First-principles data

When a La-on-Hf substitution neighboring a Sr-on-Hf substitution in o-HfO2 (space group Pca21) is calculated with hybrid DFT (HSE06) (remark: the host may rearrange around La_Hf–Sr_Hf(0)), the total magnetic moment in charge state 0 is 1 μB.
When a Si-on-C antisite defect neighboring interstitial N in 4H-SiC is calculated with hybrid DFT (HSE06) (remark: Si_C–N_i can rearrange into a lower defect), the total magnetic moment in charge state +1 is 0 μB and the total magnetic moment in charge state -1 is 0 μB.
When a C-on-O substitution neighboring a C-on-O substitution in α-Al2O3 is calculated with hybrid DFT (HSE06) (remark: a level of C_O–C_O may be missing), the total magnetic moment in charge state +2 is 0 μB, the total magnetic moment in charge state +1 is 1 μB, the total magnetic moment in charge state 0 is 2 μB, the total magnetic moment in charge state -1 is 1 μB and the total magnetic moment in charge state -2 is 0 μB.
When a Mn-on-Ga substitution neighboring a Si-on-Ga substitution in GaN is calculated with hybrid DFT (HSE06), the total magnetic moment in charge state +2 is 3 μB, the total magnetic moment in charge state +1 is 4 μB and the total magnetic moment in charge state 0 is 5 μB.